Relaxed structures from a DFT study of the asymmetric 78° grain boundary (-7 -4 5)/(-8 -1 -5) in θ-CuAl2

They can include metastable forms and reference structures, such as a clean host or a free molecule. Learned potentials proposed many of the starting structures, and made any amorphous part.

A form of the boundary (224 Al and 112 Cu atoms), relaxed in r2SCAN:
336
Lattice="9.7878 0 0.0024 -2.9421 15.0123 -0.0134 0.4676 6.1694 32.932" pbc="T T T"
Al 0.734 4.988 -0.006
Al 6.12 9.996 0.011
Al 0.693 8.111 0.134
Cu 4.947 4.665 0.157
Al -0.572 10.645 0.429
Cu 4.991 14.06 0.436
Al 3.775 8.76 0.569
Al -0.568 13.709 0.594
Cu 8.007 8.412 0.74
Al 3.761 11.856 0.693
Al 2.531 14.383 1.044
Cu 1.267 2.746 1.053
Al 5.491 2.408 1.214
Al 6.862 12.497 1.153
Al 0.036 0.527 1.31
Cu 1.297 12.16 1.313
Al 8.584 3.066 1.639
Cu 4.349 6.478 1.624
Al 8.567 6.121 1.747
Al 3.142 1.193 1.763
Cu 7.369 0.848 1.925
Al 3.161 4.237 1.934
Al 1.879 6.777 2.153
Cu 7.396 10.238 2.19
Al 1.835 9.901 2.333
Al 6.235 4.886 2.36
Cu 0.681 4.559 2.487
Al 6.206 7.98 2.491
Al 4.946 10.552 2.728
Cu 0.715 13.957 2.805
Al -0.509 8.674 2.881
Al 4.961 13.612 2.945
Cu 3.739 8.306 3.07
Al -0.508 11.737 3.068
Cu 6.779 2.637 3.41
Al -1.741 14.277 3.373
Al 2.596 12.444 3.498
Al 1.245 2.328 3.592
Cu 6.834 12.053 3.677
Al 2.622 15.426 3.7
Cu 0.054 6.374 3.923
Al 4.329 2.978 4.027
Al 8.689 1.1 4.124
Al 4.354 6.001 4.124
Al 8.686 4.104 4.276
Cu 0.156 15.757 4.3
Al 7.359 6.622 4.482
Cu 3.135 10.2 4.463
Al 1.805 8.044 4.626
Al 1.967 4.828 4.682
Al 7.347 9.829 4.705
Cu 6.227 4.43 4.943
Cu 6.242 13.856 5.149
Al 5.001 8.537 5.233
Al 0.624 10.522 5.163
Cu -0.651 8.242 5.327
Al 4.95 11.706 5.32
Al 0.654 13.509 5.363
Cu 2.568 2.62 5.818
Al 3.791 14.216 5.84
Al 6.825 2.132 5.938
Al -1.693 12.214 5.905
Cu 2.519 12.031 6.021
Al -1.685 15.336 5.978
Al 0.064 2.845 6.363
Al 0.043 6.009 6.374
Cu 5.532 6.228 6.428
Al 1.532 15.945 6.437
Al 3.022 6.762 6.575
Cu 5.71 15.658 6.675
Al 7.221 8.04 6.814
Al 4.675 3.768 6.861
Al 3.249 9.839 6.889
Al 7.488 4.525 7.112
Al 0.854 8.541 7.16
Cu -1.144 10.048 7.152
Al 6.097 10.502 7.381
Al 2.106 4.381 7.548
Al 6.413 13.342 7.671
Cu 1.913 13.778 7.7
Cu 4.794 8.156 7.892
Al 0.896 11.333 7.881
Al 2.385 1.64 8.066
Al 3.915 12.252 8.082
Al -0.595 13.839 8.056
Cu -0.172 4.488 8.288
Cu 8.372 2.34 8.467
Al 4.197 15.076 8.507
Cu 1.186 6.659 8.633
Al 6.488 6.39 8.735
Cu 7.201 15.454 8.769
Al 6.116 2.841 9.084
Al 3.747 6.038 9.058
Al 2.614 8.717 9.122
Cu 6.824 9.009 9.156
Al -1.581 11.15 9.363
Al 1.565 15.591 9.364
Al -0.555 8.383 9.535
Al 3.653 3.373 9.614
Cu 2.475 11.179 9.805
Al 0.561 2.709 9.941
Cu 5.305 13.219 9.895
Al 4.988 10.591 10.046
Cu 1.753 4.896 10.177
Cu -1.948 13.486 10.209
Cu 2.885 13.601 10.186
Al -0.603 5.751 10.26
Al 0.575 12.831 10.376
Al 4.947 7.879 10.654
Al -0.75 15.675 10.672
Al 5.957 4.933 10.822
Cu 7.326 7.216 10.845
Cu 3.641 15.914 10.847
Al 7.92 3.003 11.243
Al 1.743 7.217 11.212
Al 0.639 10.074 11.172
Al 6.168 15.253 11.152
Cu 3.09 9.443 11.384
Cu 2.342 3.069 11.684
Al 7.33 9.569 11.651
Cu -1.144 11.723 11.83
Al 4.862 2.432 11.869
Al 3.589 5.242 11.95
Al 6.237 12.263 11.869
Al 3.013 11.821 12.232
Al 1.831 14.613 12.249
Cu 7.922 5.327 12.301
Cu 4.325 13.981 12.331
Al 0.602 4.68 12.528
Al -0.598 7.552 12.495
Cu 3.652 7.612 12.84
Al -1.257 14.007 12.816
Al -2.447 16.88 12.898
Al 4.967 9.811 13.02
Cu 0.03 16.208 13.041
Al 6.115 6.963 13.07
Cu -0.624 9.889 13.394
Al 4.277 16.31 13.356
Al 6.038 4.146 13.554
Al 1.845 9.245 13.603
Al 0.696 12.04 13.577
Cu 8.488 3.489 13.715
Cu 4.897 12.169 13.937
Al 2.947 3.574 14.096
Al 6.182 14.345 14.107
Al 1.795 6.449 14.16
Al 7.401 11.51 14.188
Cu 4.239 5.804 14.327
Cu 0.651 14.407 14.498
Al 8.461 5.873 14.707
Al 7.309 8.733 14.705
Al 3.109 13.782 14.652
Al 1.953 16.603 14.734
Cu -0.02 8.069 14.887
Cu 6.154 16.688 15.127
Al 3.043 11.002 15.246
Al 4.202 8.16 15.276
Al -1.156 16.047 15.291
Al 0.59 3.899 15.386
Cu 5.491 10.351 15.441
Cu 4.834 3.979 15.759
Al -0.054 10.438 15.81
Al -1.212 13.264 15.813
Al 7.319 3.33 15.961
Al 6.116 6.179 16.005
Cu 1.237 12.614 16.007
Cu 0.553 6.267 16.375
Al 5.466 12.715 16.356
Al 4.276 15.511 16.372
Al 3.045 5.643 16.565
Al 1.855 8.439 16.581
Cu 6.768 14.887 16.562
Cu 6.084 8.54 16.93
Al 1.205 14.975 16.932
Al 0.002 17.824 16.976
Al 8.533 7.889 17.124
Al 7.375 10.716 17.127
Cu 2.487 17.175 17.178
Cu 1.83 10.803 17.496
Al 8.477 5.107 17.647
Al 6.732 17.255 17.552
Al 4.278 10.152 17.691
Al 3.119 12.994 17.661
Cu 1.168 4.466 17.81
Cu 7.341 13.085 18.05
Al 5.368 4.551 18.204
Al 0.013 12.421 18.232
Al -1.14 15.281 18.23
Al 4.212 7.372 18.285
Cu 6.67 6.747 18.439
Cu 3.082 15.35 18.61
Al -0.08 9.644 18.749
Al 1.139 6.809 18.83
Al 5.526 14.705 18.777
Al 4.374 17.58 18.841
Cu 2.424 8.985 19
Cu -1.167 17.665 19.222
Al 5.476 11.909 19.334
Al 6.625 9.114 19.36
Al 1.283 17.008 19.383
Cu 7.945 11.265 19.543
Al 3.045 4.844 19.581
Cu 7.291 4.945 19.896
Al 2.354 11.343 19.917
Al 1.206 14.191 19.867
Al 9.768 4.274 20.039
Al 8.578 7.147 20.122
Cu 3.669 13.542 20.097
Al 7.919 13.602 20.442
Al 6.72 16.474 20.409
Cu 2.997 7.173 20.606
Cu -0.601 15.827 20.636
Al 5.49 6.541 20.688
Al 4.308 9.333 20.705
Al 3.732 15.912 20.987
Al 1.084 8.891 21.068
Cu 8.466 9.431 21.107
Al 2.459 18.722 21.068
Al -0.009 11.585 21.286
Cu 4.98 18.085 21.253
Cu 4.231 11.711 21.553
Al 5.578 13.937 21.725
Al -0.599 18.151 21.694
Al 1.154 5.9 21.785
Al 6.682 11.08 21.766
Cu 3.68 5.24 22.091
Cu -0.004 13.938 22.092
Al 1.364 16.221 22.115
Al 8.071 5.479 22.265
Al 2.374 13.275 22.284
Al 6.746 8.322 22.561
Cu 9.269 7.668 22.728
Al -1.863 15.403 22.675
Cu 4.437 7.553 22.751
Cu 5.569 16.258 22.76
Al 2.333 10.563 22.891
Cu 2.017 7.935 23.042
Al 6.76 18.445 22.997
Cu 4.846 9.975 23.132
Al 3.668 17.781 23.323
Al 7.876 12.771 23.402
Al 5.756 5.563 23.573
Al 8.902 10.004 23.574
Cu 0.497 12.145 23.781
Al 4.707 12.437 23.815
Al 3.575 15.116 23.879
Al 1.205 18.313 23.853
Cu 0.12 5.699 24.168
Al 0.833 14.764 24.202
Cu 6.135 14.495 24.304
Al 3.124 6.078 24.43
Cu -1.051 18.814 24.47
Cu 7.493 16.666 24.649
Al 7.916 7.315 24.881
Al 3.406 8.902 24.855
Al 4.936 19.514 24.871
Cu 2.527 12.998 25.045
Al 6.425 9.821 25.056
Cu 5.408 7.376 25.237
Al 0.908 7.812 25.266
Al 5.215 16.773 25.389
Al 1.224 10.652 25.557
Cu 8.466 11.106 25.785
Al 6.467 12.613 25.777
Al -0.167 16.629 25.825
Al 4.073 11.315 26.048
Al 0.1 13.114 26.123
Al 2.646 17.386 26.076
Cu 1.611 5.496 26.262
Al 4.299 14.392 26.362
Al 5.79 5.209 26.5
Cu 1.789 14.926 26.509
Al 7.279 15.145 26.563
Al 7.258 18.309 26.574
Cu 4.803 9.123 26.916
Al 9.007 5.818 26.959
Al 9.014 8.94 27.032
Al 0.496 19.022 26.999
Al 3.531 6.938 27.097
Cu 4.753 18.534 27.119
Al 6.667 7.645 27.574
Al 2.371 9.448 27.617
Cu 7.972 12.912 27.61
Al 2.32 12.617 27.704
Cu 1.079 7.298 27.788
Al 6.697 10.632 27.775
Cu 1.094 16.724 27.994
Al -0.025 11.325 28.232
Al 5.517 13.11 28.311
Al 5.354 16.326 28.256
Cu 4.186 10.954 28.474
Al -0.038 14.532 28.455
Cu 7.166 5.397 28.637
Al -1.365 17.05 28.661
Al 2.968 15.153 28.813
Al -1.368 20.054 28.813
Al 2.992 18.176 28.91
Cu 7.267 14.78 29.014
Al 4.699 5.728 29.237
Cu 0.487 9.101 29.26
Al 6.076 18.826 29.345
Al 4.725 8.71 29.439
Cu 0.542 18.517 29.527
Al 9.062 6.877 29.565
Al 7.829 9.417 29.869
Cu 3.582 12.848 29.867
Al 2.361 7.542 29.993
Cu 6.606 7.197 30.132
Al 7.83 12.48 30.056
Al 2.375 10.602 30.209
Al 1.115 13.174 30.446
Cu 6.64 16.594 30.45
Al 5.486 11.253 30.604
Al 1.086 16.268 30.577
Cu -0.075 10.916 30.747
Al 5.442 14.377 30.784
Al 4.161 16.917 31.003
Cu -0.048 20.306 31.012
Al -1.246 15.033 31.19
Al 4.179 19.961 31.174
Cu 2.972 14.676 31.313
Al -1.262 18.088 31.298
Cu 6.024 8.994 31.624
Al 7.285 20.627 31.627
Al 1.83 18.746 31.723
Al 0.459 8.657 31.784
Al 4.79 6.771 31.893
Cu 6.055 18.408 31.884
Al 3.56 9.298 32.244
Cu -0.686 12.742 32.198
Al 7.889 7.445 32.343
Al 3.546 12.394 32.368
Cu 2.33 7.094 32.501
Al 7.894 10.509 32.508
Al 6.628 13.043 32.803
Cu 2.375 16.489 32.78

A form of the boundary (224 Al and 112 Cu atoms), relaxed in r2SCAN:
336
Lattice="9.7878 0 -0.0086 -2.9421 15.0123 -0.0072 0.7633 6.1826 32.8998" pbc="T T T"
Al 6.129 9.992 0.016
Al 0.692 8.115 0.128
Cu 4.945 4.666 0.161
Al -0.573 10.643 0.432
Cu 5 14.062 0.436
Al 3.777 8.758 0.565
Al -0.572 13.703 0.592
Cu 8.009 8.409 0.74
Al 3.765 11.857 0.692
Cu 1.259 2.756 1.046
Al 2.538 14.386 1.035
Al 5.487 2.42 1.225
Al 6.864 12.489 1.166
Al 0.035 0.534 1.313
Cu 1.305 12.161 1.305
Al 8.573 3.081 1.636
Cu 4.344 6.475 1.625
Al 3.135 1.197 1.756
Al 8.548 6.117 1.754
Cu 7.366 0.861 1.919
Al 3.158 4.238 1.936
Al 1.879 6.778 2.152
Cu 7.397 10.224 2.209
Al 1.831 9.904 2.324
Al 6.222 4.903 2.399
Cu 0.678 4.572 2.487
Al 6.213 7.952 2.492
Al 4.96 10.55 2.731
Cu 0.718 13.96 2.791
Al -0.51 8.672 2.886
Al 4.979 13.622 2.947
Cu 3.741 8.312 3.06
Al -0.506 11.738 3.055
Cu 6.765 2.665 3.42
Al -1.741 14.274 3.379
Al 2.611 12.448 3.483
Al 1.241 2.341 3.578
Cu 6.842 12.052 3.692
Al 2.616 15.437 3.678
Cu 0.047 6.384 3.926
Al 8.706 1.104 4.101
Al 4.328 3 4.053
Al 4.354 6.031 4.135
Al 8.638 4.154 4.244
Cu 0.142 15.754 4.286
Cu 3.141 10.213 4.444
Al 7.35 6.675 4.552
Al 1.783 8.08 4.6
Al 1.987 4.839 4.672
Al 7.391 9.836 4.735
Cu 6.211 4.44 5.09
Al 4.986 8.553 5.222
Al 0.618 10.532 5.17
Cu 6.257 13.873 5.164
Cu -0.64 8.249 5.341
Al 4.971 11.701 5.326
Al 0.643 13.461 5.326
Al 6.782 2.046 5.845
Cu 2.542 2.619 5.804
Al 3.81 14.188 5.793
Al -1.681 12.224 5.912
Cu 2.534 12.022 6.013
Al -1.687 15.367 5.998
Al 0.048 2.91 6.289
Al 0.04 6 6.357
Al 1.492 15.811 6.394
Al 2.948 6.83 6.576
Cu 7.025 8.184 6.632
Al 5.56 6.172 6.682
Cu 5.708 15.692 6.712
Al 3.237 9.816 6.857
Al 4.683 3.401 7.009
Al 0.852 8.545 7.166
Cu -1.116 10.053 7.152
Al 6.14 10.457 7.355
Al 7.219 4.231 7.501
Al 2.127 4.396 7.542
Al 6.465 13.356 7.683
Cu 1.939 13.729 7.723
Cu 4.826 8.213 7.933
Al 0.95 11.29 7.898
Al -0.542 13.845 8.03
Al 2.454 1.685 8.081
Al 3.985 12.194 8.062
Cu -0.222 4.49 8.264
Al 7.723 6.609 8.372
Al 4.137 14.928 8.444
Al 8.423 2.206 8.644
Cu 1.249 6.651 8.618
Cu -2.476 15.474 8.78
Al 3.848 6.079 8.98
Al 2.636 8.748 9.126
Cu 6.959 9.019 9.118
Cu 6.131 2.744 9.322
Al -1.549 11.187 9.344
Al 1.678 15.658 9.329
Al 3.827 3.432 9.603
Al -0.382 8.455 9.616
Cu 2.558 11.19 9.814
Cu 5.365 13.231 9.9
Al 5.086 10.577 10.024
Al 0.703 2.769 10.057
Cu 1.928 4.92 10.167
Cu -1.86 13.511 10.206
Cu 2.941 13.586 10.209
Al 6.233 5.042 10.348
Al -0.392 5.73 10.341
Al 0.642 12.855 10.348
Al 5.078 7.857 10.577
Al -0.615 15.685 10.676
Cu 7.457 7.214 10.759
Cu 3.82 15.855 10.814
Al 1.888 7.205 11.232
Al 0.779 10.129 11.223
Al 6.312 15.256 11.187
Al 7.951 3.021 11.283
Cu 3.214 9.442 11.374
Al 7.449 9.568 11.621
Cu 2.525 3.109 11.683
Al 5.032 2.434 11.807
Cu -1.042 11.739 11.823
Al 3.89 5.248 11.856
Al 6.343 12.259 11.851
Al 3.126 11.816 12.239
Al 1.95 14.63 12.245
Cu 8.014 5.339 12.259
Cu 4.438 13.978 12.329
Al 0.751 4.681 12.547
Al -0.49 7.568 12.481
Cu 3.805 7.609 12.797
Al -1.13 14.027 12.81
Al -2.292 16.899 12.9
Al 6.26 6.982 13.009
Al 5.095 9.813 12.997
Cu 0.183 16.236 13.029
Cu -0.508 9.902 13.39
Al 4.401 16.303 13.365
Al 6.162 4.158 13.488
Al 1.984 9.249 13.598
Al 0.802 12.058 13.578
Cu 8.615 3.503 13.693
Cu 5.02 12.174 13.928
Al 3.084 3.602 14.081
Al 1.939 6.463 14.136
Al 6.308 14.349 14.108
Al 7.523 11.525 14.177
Cu 4.387 5.812 14.279
Cu 0.777 14.427 14.491
Al 3.234 13.795 14.649
Al 8.587 5.883 14.673
Al 7.431 8.737 14.683
Al 2.08 16.619 14.732
Cu 0.11 8.077 14.866
Cu 6.281 16.697 15.111
Al 4.338 8.164 15.243
Al 3.168 11.01 15.235
Al -1.024 16.07 15.285
Al 0.72 3.905 15.372
Cu 5.62 10.357 15.424
Cu 4.973 3.987 15.722
Al 0.075 10.448 15.8
Al -1.087 13.28 15.801
Al 7.436 3.334 15.931
Al 6.248 6.186 15.976
Cu 1.364 12.629 15.996
Cu 0.687 6.274 16.347
Al 5.588 12.722 16.352
Al 4.399 15.527 16.375
Al 3.181 5.647 16.53
Al 1.992 8.451 16.553
Cu 6.893 14.9 16.557
Cu 6.216 8.544 16.909
Al 1.332 14.988 16.928
Al 0.144 17.84 16.974
Al 8.667 7.893 17.104
Al 7.505 10.726 17.105
Cu 2.607 17.187 17.182
Cu 1.96 10.817 17.48
Al 6.86 17.268 17.532
Al 8.604 5.103 17.619
Al 4.412 10.163 17.669
Al 3.242 13.009 17.661
Cu 1.299 4.476 17.793
Cu 7.47 13.097 18.039
Al 5.5 4.554 18.173
Al 0.149 12.436 18.221
Al -1.007 15.29 18.231
Al 4.346 7.378 18.255
Cu 6.803 6.747 18.414
Cu 3.193 15.361 18.626
Al 0.057 9.648 18.727
Al 1.272 6.824 18.797
Al 5.641 14.711 18.768
Al 4.496 17.572 18.824
Cu 2.56 8.999 18.976
Cu -1.035 17.67 19.211
Al 6.778 9.116 19.327
Al 5.596 11.924 19.306
Al 1.418 17.016 19.416
Al 3.179 4.87 19.54
Cu 8.088 11.272 19.514
Cu 7.397 4.938 19.875
Al 2.485 11.36 19.907
Al 1.32 14.192 19.895
Al 9.872 4.274 20.005
Al 8.71 7.146 20.094
Cu 3.775 13.564 20.107
Al 8.07 13.605 20.424
Al 6.829 16.492 20.357
Cu 3.142 7.195 20.576
Cu -0.434 15.835 20.646
Al 5.63 6.543 20.66
Al 4.454 9.357 20.666
Al 3.69 15.926 21.049
Al 1.237 8.914 21.054
Cu 8.622 9.435 21.082
Al 2.548 18.739 21.098
Cu 5.055 18.065 21.222
Al 0.131 11.606 21.284
Cu 4.366 11.731 21.53
Al -0.371 18.152 21.621
Al 1.268 5.918 21.717
Al 6.801 11.044 21.681
Al 5.692 13.968 21.673
Cu 3.76 5.318 22.091
Cu 0.123 13.959 22.145
Al 8.195 5.488 22.229
Al 2.502 13.317 22.327
Al 6.938 8.319 22.556
Al 7.972 15.443 22.564
Al 1.346 16.132 22.556
Cu 4.639 7.587 22.696
Cu 9.44 7.663 22.699
Cu 5.652 16.253 22.737
Al 6.877 18.404 22.847
Al 2.494 10.596 22.88
Cu 2.215 7.942 23.005
Cu 5.022 9.984 23.091
Al 7.962 12.718 23.288
Al 3.753 17.741 23.301
Al 5.902 5.515 23.576
Al 9.129 9.986 23.56
Cu 1.449 18.43 23.583
Cu 0.62 12.155 23.787
Al 4.944 12.426 23.779
Al 3.732 15.095 23.925
Cu 10.056 5.699 24.125
Cu 6.331 14.522 24.286
Al -0.843 18.968 24.26
Al 3.443 6.245 24.461
Al -0.143 14.565 24.533
Cu 7.802 16.683 24.64
Al 3.595 8.98 24.842
Al 5.126 19.488 24.824
Al 8.122 7.328 24.874
Al 6.63 9.883 25.006
Cu 2.754 12.96 24.972
Cu 5.641 7.445 25.181
Al 1.115 7.817 25.222
Al 5.453 16.778 25.363
Al 0.361 16.943 25.404
Al 1.44 10.716 25.55
Al 6.728 12.629 25.739
Cu 8.696 11.12 25.752
Al 2.897 17.772 25.896
Al 4.343 11.357 26.048
Cu 1.872 5.481 26.192
Al 2.02 15.001 26.222
Cu 0.555 12.989 26.273
Al 4.632 14.343 26.329
Al 6.088 5.363 26.511
Al 7.54 15.173 26.548
Al 7.532 18.263 26.616
Al 9.267 5.806 26.906
Cu 5.046 9.151 26.892
Al 9.261 8.95 26.992
Al 3.77 6.985 27.111
Cu 5.038 18.554 27.101
Al 0.798 19.128 27.059
Al 6.937 7.712 27.578
Al 2.609 9.473 27.579
Cu 8.22 12.924 27.564
Cu 1.323 7.3 27.741
Al 6.962 10.642 27.734
Al 2.594 12.62 27.682
Cu 1.369 16.734 27.815
Al 0.189 11.338 28.17
Al 5.593 16.334 28.233
Al 5.797 13.093 28.305
Al 0.23 14.499 28.353
Cu 4.439 10.961 28.461
Cu 7.438 5.42 28.619
Al -1.058 17.02 28.661
Al 3.226 15.142 28.77
Al -1.126 20.069 28.803
Al 3.252 18.174 28.851
Cu 7.533 14.789 28.979
Al 4.964 5.736 29.227
Cu 0.738 9.122 29.212
Al 6.339 18.832 29.326
Al 4.969 8.726 29.421
Al 9.321 6.9 29.526
Cu 0.815 18.508 29.485
Al 8.086 9.436 29.849
Cu 3.839 12.861 29.845
Al 2.601 7.552 29.958
Al 8.09 12.502 30.019
Cu 6.862 7.214 30.114
Al 2.62 10.624 30.173
Al 1.367 13.221 30.412
Cu 6.902 16.601 30.417
Al 1.358 16.271 30.505
Al 5.749 11.27 30.581
Cu 0.183 10.95 30.696
Al 5.701 14.396 30.753
Al 4.422 16.936 30.968
Cu 0.214 20.312 30.985
Al -0.968 15.057 31.15
Al 4.445 19.976 31.149
Cu 3.236 14.699 31.28
Al -0.993 18.092 31.268
Cu 6.275 9.013 31.599
Al 7.545 20.64 31.592
Al 0.716 8.685 31.738
Al 2.093 18.754 31.679
Al 5.042 6.787 31.869
Cu 6.321 18.417 31.858
Al 3.815 9.316 32.212
Cu -0.429 12.765 32.164
Al 8.152 7.471 32.312
Al 3.803 12.415 32.339
Cu 2.58 7.111 32.468
Al 8.153 10.53 32.473
Cu 2.635 16.508 32.744
Al 6.888 13.058 32.777
Al 1.451 11.182 32.888
